Computed values

## amorphous InGaZnO4 of low density (5.24 g/cm³), O atom (of a hydroxyl; neighbours In at 2.17 Å (which has 6 O), In at 2.17 Å (6 O); H at 0.973 Å; 0.97 Å from the defect) at interstitial H (charge +1; as a hydroxyl; nearest metals In at 2.4 Å, In at 2.6 Å, Ga at 2.9 Å, Ga at 3.0 Å and Zn at 3.2 Å)
HSE06 on r2SCAN geometries results
remark: such values missed their lab check; a learned potential made the glass
¹⁷O C_Q: -5.68 MHz
quadrupole asymmetry parameter η: 0.73